Computed values

HLE17 run on K2SBr6 (Fm-3m) (remark: doubtful) finished: hole mass (harmonic mean over directions) = 1.482 m_e
GGA-PBEsol run on CuAu-type copper thiogallate finished: hole mass (harmonic mean over directions) = 0.300 m_e, shear modulus (Hill average) = 37.08 GPa, Young's modulus (Hill average) = 97.51 GPa, elastic constant C11 = 147.6 GPa, elastic constant C12 = 43.86 GPa, elastic constant C13 = 72.15 GPa [experimental value: CuGaS2 (phase not stated): hole mass 0.69 m_e (average)]
GGA-PBEsol run on GaAl2B2P5 (R3m) finished: hole mass (harmonic mean over directions) = 0.354 m_e, shear modulus (Hill average) = 61.88 GPa, Young's modulus (Hill average) = 154.8 GPa, elastic constant C11 = 184.2 GPa, elastic constant C12 = 53.74 GPa
TASK run on Sr2Sb2O2S3 (C2/m) finished: hole mass (harmonic mean over directions) = 0.567 m_e